First-principles data

Formula & Symmetry & Theory & Remark & Mixing energy relative to RbMgF3 and NaMgF3 in the Pm-3m structure [meV atom⁻¹] \\
\hline
ordered Rb0.5Na0.5MgF3 & P4/mmm & GGA-PBEsol & doubtful: it includes the strain energy of another functional's geometry & 4.158 \\